DFT results

formula  space group  functional  K<sub>0</sub> [GPa]
GaAl<sub>5</sub>N<sub>3</sub>P<sub>3</sub>  P3m1  DFT-PBEsol  117
Hf3NbRu2  I-4m2  MACE-MPA-0 (machine-learned potential)  164
Hf<sub>5</sub>Ni  P4/mmm  MACE-MPA-0 (machine-learned potential)  109
SrGeTa<sub>2</sub>O<sub>8</sub>  C2/m  DFT-PBEsol  50
RbAcS<sub>2</sub>  P6<sub>3</sub>/mmc  DFT-PBEsol  36
Ge<sub>3</sub>Ga<sub>3</sub>Sb<sub>3</sub>Se<sub>2</sub>S  P31m  SevenNet-0+D3(BJ) (machine-learned potential)  47
PdCuGa<sub>2</sub>  P4/mmm  PET-OMAD-S (machine-learned potential)  131
In<sub>2</sub>GaAl<sub>2</sub>Sb<sub>5</sub>  R3m  PET-OMat-S (machine-learned potential)  42
LaLuS<sub>2</sub>  P4/mmm  DFT-PBEsol  98
B19 MoRh  Pmma  DFT-r2SCAN  287
CdIn<sub>2</sub>GeN<sub>4</sub>  I-42m  DFT-PBEsol  146
IrRu  Pmma  DFT-r2SCAN  362